DFT results

Formula; Space group; Theory; Remark; Enthalpy of mixing ΔH_mix from the R3m end members ScGeSbTe4 and ScGeSbSe4 [meV per atom]
Sc2Ge2Sb2Te3Se5; Pm; PBE; doubtful: it includes the strain energy of another functional's geometry; -2.396